GaP (F-43m) with Se on 6.25% of the P sites (1.5×10²¹ cm⁻³), periodic array of neutral dopants, at the undoped r2SCAN lattice, no spin-orbit coupling by LAK on r2SCAN geometries (remark: not checked against measurements) → band velocity at the Fermi surface normalized to the undoped band's (corrected for the dopant array's band folding) 1, Bloch character of the unfolded band at the Fermi energy 91 %, projection of the band onto Se atoms at the Fermi surface 4.3 %, replaced-atom character of the undoped band at the Fermi surface 2.5 %
sodium-doped ZnTe (F-43m) with a dopant concentration of 5.6×10²⁰ atoms/cm³ (3.12% of the zinc replaced), without spin-orbit coupling, r2SCAN+rVV10 cell size and shape kept as before doping, periodically spaced neutral dopants by LAK on r2SCAN geometries (remark: not checked against measurements) → band velocity at the Fermi surface normalized to the undoped band's (corrected for the dopant array's band folding) 0.92, Bloch character of the unfolded band at the Fermi energy 89 %, projection of the band onto Na atoms at the Fermi surface 0.2 %, replaced-atom character of the undoped band at the Fermi surface 0.6 %
bulk GaN (P63mc) in which zirconium occupies 2.78% of the gallium positions (impurity density 1.2×10²¹ cm⁻³), neutral dopants in a periodic supercell, undoped r2SCAN lattice parameters, without SOC by TASK on r2SCAN geometries (remark: not checked against measurements) → band velocity at the Fermi surface normalized to the undoped band's (corrected for the dopant array's band folding) 0.95, Bloch character of the unfolded band at the Fermi energy 91 %, projection of the band onto Zr atoms at the Fermi surface 4.5 %, replaced-atom character of the undoped band at the Fermi surface 1.0 %
InAs (F-43m) with N on 3.12% of the As sites (5.6×10²⁰ cm⁻³), periodic array of neutral dopants, at the undoped r2SCAN+rVV10 lattice, no spin-orbit coupling by HSE06 on r2SCAN geometries (remark: not checked against measurements) → conduction electron group velocity as a fraction of the undoped band's at the filling level for one electron per dopant atom, corrected for folding by the dopant superlattice 0.95, conduction-band unfolding weight at the nominal Fermi energy for one electron per impurity 76 %, N contribution to the conduction band at the energy reached by filling it with one electron per dopant 2.0 %, pre-doping CB weight on the replaced atom at EF for 1 e⁻ per dopant 1.2 %